## Pb2PoTe in Fd-3m
r²SCAN+rVV10 results
volume: 35.2 A^3/atom

## Co4Pt in I4/m
r2SCAN results
volume: 11.9 A^3/atom

## MnTiGeO5 in Pnnm
r²SCAN+U results
volume: 13.5 A^3/atom

## AlSi2 in I41/amd
r2SCAN results
volume: 21.9 A^3/atom

## Ge3Te2Se in P3m1
r²SCANh results
volume: 26.8 A^3/atom

## TiNb6Al in R-3m
PBEsol results
volume: 17.1 A^3/atom

## Mn2Al in I4/mmm
r2SCAN results
volume: 13.5 A^3/atom

## Ti3RuOs2 in P-3m1
r2SCAN results
volume: 14.5 A^3/atom

## BeSiSb2 in I-42d
r²SCAN+rVV10 results
volume: 24.3 A^3/atom

## Cu2HgSiTeS3 in Cm
r2SCAN results
volume: 21.3 A^3/atom

## BeGaAsTe in P3m1
r²SCAN+rVV10 results
volume: 22.5 A^3/atom

## NbVTc2 in Fm-3m
r2SCAN results
volume: 14.8 A^3/atom